According to HSEsol, a 2D form of AlGaPBr (remark: doubtful: it includes the strain energy of another functional's geometry) has a mixing energy relative to isostructural Al2PBr and Ga2PBr sheets of 13.96 meV atom⁻¹.